Within RPBE, W at the Mo(110)/TaN(0001) coincidence interface with N-terminated WC-type TaN (one solute atom per 1.05 nm², with TaN strained 1.4% and -0.7% to fit a 15:14 surface-cell match at 0.4° rotation) (remark: the same calculation in r2SCAN missed its lab check; an idealized interface, with no sites tried inside the TaN; the fracture surfaces are metastable) is found to have a Rice-Wang change in the work of separation per solute atom (negative if embrittling) (solute on the TaN fracture surface) of -0.40 eV.

Within PBEsol, interstitial C atom at the (131) twin interface of TiSi2 (C54) (areal solute density 1/0.73 nm⁻², indices referred to a cell with a < b < c) (remark: not checked against measurements) is found to have a Rice-Wang change in the work of separation per solute atom (negative if embrittling) (solute left where the cleavage finds it) of 0.22 eV.

As substituting for Si at the (101) twin boundary in MnP-type NiSi (one solute atom per 1.01 nm²) was studied in RPBE (remark: not checked against measurements; the fracture surfaces are metastable), where its Rice-Wang change in the work of separation per solute atom (negative if embrittling) (solute left where the cleavage finds it) equals -1.01 eV.

Re at the Σ11 (332)[1-10] symmetric tilt grain boundary in bcc Mo (one solute atom per 0.93 nm²) was studied in PBEsol (remark: only its sign in r2SCAN was checked against measurements), where its Rice-Wang change in the work of separation per solute atom (negative if embrittling) (solute at its most stable site on either fracture surface) equals 0.40 eV.

O impurity at the (11-24) symmetric tilt boundary with [1-100] tilt axis in hexagonal close-packed Ru (1 solute atom per 0.65 nm²) was studied in RPBE (remark: only its sign in r2SCAN was checked against measurements), where its Rice-Wang change in the work of separation per solute atom (negative if embrittling) (solute left where the cleavage finds it) equals -2.33 eV.

interstitial B at the metastable form of the Σ5 (310)[001] symmetric tilt grain boundary in θ-CuAl2 (1 solute atom per 0.91 nm²) was studied in RPBE (remark: not checked against measurements), where its Rice-Wang change in the work of separation per solute atom (negative if embrittling) (solute left where the cleavage finds it) equals 0.30 eV.

Within RPBE, interstitial H at the metastable form of the coincidence interface of C54 TiSi2(001) with N-terminated wurtzite AlN(000-1) (one solute atom per 0.79 nm², matched at 4:9 surface cells, rotated by 0.1°, AlN strained by 2.5% and 1.9%, with a the shortest axis and c the longest) (remark: the same calculation in r2SCAN missed its lab check; an idealized interface, with no sites tried inside the AlN; the clean interface may be only metastable; the conductor would break within itself first; includes a transfer of charge that parted faces wouldn't have) is found to have a Rice-Wang change in the work of separation per solute atom (negative if embrittling) (solute on the AlN fracture surface) of -2.07 eV.

interstitial F at the coincidence interface of Si-terminated CoSi2(111) with β-Si3N4(0001) (one solute atom per 0.49 nm², with Si3N4 strained -1.2% and -1.2% to fit a 4:1 surface-cell match at 0° rotation) was studied in r2SCAN (remark: this method missed its lab check; an idealized interface, with no sites tried inside the Si3N4; may not be fully relaxed; the fracture surfaces are metastable; includes a transfer of charge that parted faces wouldn't have), where its Rice-Wang change in the work of separation per solute atom (negative if embrittling) (solute on the Si3N4 fracture surface) equals -2.00 eV and its change in the work of separation per area (solute on the Si3N4 fracture surface) equals -0.65 J/m².

Within PBEsol, B at the coincidence interface of Ir(111) with Ta-terminated WC-type TaN(0001) (one solute atom per 1.02 nm², matched at 16:13 surface cells, rotated by 13.9°, TaN strained by 2.7% and 2.7%) (remark: the same calculation in r2SCAN missed its lab check; an idealized interface, with no sites tried inside the TaN; the conductor would break within itself first) is found to have a Rice-Wang change in the work of separation per solute atom (negative if embrittling) (solute on the TaN fracture surface) of 0.04 eV.

Cl on an interfacial Si site (coincidence interface, Si-terminated CoSi2(111) / Ti(0001)) (0.86 nm² of interface per solute atom, supercell with 7:12 surface cells, rotation angle 10.9°, in-plane strains in Ti of -2.2% and -2.2%) was studied in RPBE (remark: the same calculation in r2SCAN missed its lab check; an idealized interface, with no sites tried inside the Ti; the partner has distorted; the fracture surfaces are metastable; the interface was relaxed in a higher electronic state; the conductor would break within itself first), where its Rice-Wang change in the work of separation per solute atom (negative if embrittling) (solute on the Ti fracture surface) equals -2.92 eV.

RuAl (CsCl prototype), Σ5 (310)[001] symmetric tilt GB, Mg on Al site (1 solute atom per 0.84 nm²) was studied in r2SCAN (remark: not checked against measurements), where its Rice-Wang change in the work of separation per solute atom (negative if embrittling) (solute left where the cleavage finds it) equals -0.20 eV, its change in the work of separation per area (solute left where the cleavage finds it) equals -0.04 J/m² and its free-surface segregation energy from a substitutional site in bulk RuAl (negative if bound) (solute left where the cleavage finds it) equals -1.26 eV.

interstitial H at the coincidence interface of tetragonal MoSi2(110) with Ti-terminated TiN(111) (one solute atom per 0.71 nm², matched at 4:9 surface cells, rotated by 0.1°, TiN strained by 0.9% and 0.6%) was studied in r2SCAN (remark: this method missed its lab check; an idealized interface, with no sites tried inside the TiN; the conductor would break within itself first), where its Rice-Wang change in the work of separation per solute atom (negative if embrittling) (solute on the MoSi2 fracture surface) equals -0.19 eV and its change in the work of separation per area (solute on the MoSi2 fracture surface) equals -0.04 J/m².